First-principles data

Formula, Space group, Case, Functional, Computed bandgap [eV], experimental value
W4TiTa, C2/m, -, vdW-DF2, 0.00, -
xenon (Xe), Fm-3m, pressurized to 4 GPa, PBEsol+D3, 5.92, "Xe (solid, Fm-3m) at ambient pressure: band gap 9.3 eV (55 K)"
Bi2Sb2S3, R-3m, -, vdW-DF-C09, 0.00, -
Ga6N4PAs, P3m1, -, DFT-HSE06, 0.00, -